First-principles data

compound & symmetry & functional & polycrystalline transverse sound velocity [km/s] & Debye temperature derived from elastic moduli [K] \\
\hline
Ti2Ta2Co3RuAl8 & Fmm2 & PET-OMat-S (machine-learned potential) & 3.241 & 435.5 \\
Au1 Ta2 W1 & No. 40 & EAM (force field) & 2.058 & 262.2 \\
Ba1 O8 Sr5 Zr1 & No. 71 & rigid-ion Morse (force field) & 2.815 & 353.8 \\
Cs1 Rb1 S4 Sb2 & No. 5 & DFT (PBEsol) & 1.263 & 130.1 \\
La4 Mg3 Sn4 Zn1 & No. 12 & DFT (r2SCAN) & 2.449 & 265.0 \\
BaScAuS3 & Cmcm & DFT (PBEsol) & 2.343 & 278.2 \\
Ni7 Pd5 Sc2 Ti2 & No. 121 & MACE-MPA-0 (machine-learned potential) & 2.922 & 405.6 \\
Ag3 Sc1 Zn8 & No. 156 & PET-OMat-S (machine-learned potential) & 1.934 & 256.1 \\